DFT results

DFT (r2SCAN) run on BaZnGa2Mg [I-4m2] finished: density of states within about 0.2 eV of the Fermi energy = 0.410 states/eV per atom, ħω_p (directional average) = 4.860 eV, bare in-plane plasma frequency ωp,ab = 4.536 eV, free-carrier plasma energy in the c direction = 5.450 eV, ρ × λ (directional average) = 16.03 10⁻¹⁶ Ω m², ρλ perpendicular to the c-axis = 17.33 10⁻¹⁶ Ω m²